According to rev-vdW-DF2, MoSe₃TeTi [P2₁/m] (under uniaxial strain of -0.5% in the [100] direction) has a calculated band gap of 0.00 eV. According to DFT (LDA), GaN₃Sc₂ [C2/m] has a mean distance from the Ga site to its 6 nearest neighbours of 2.155 Å. According to DFT-r2SCAN, AlGa₆InSb₈ [F4̄3m] has a volume of 29.7 Å³ per atom. According to DFT-r2SCAN, BaO₆SrTi₂ [P4/mmm] (under uniaxial strain of +1.2% in the [100] direction) has a volume of 12.4 Å³ per atom.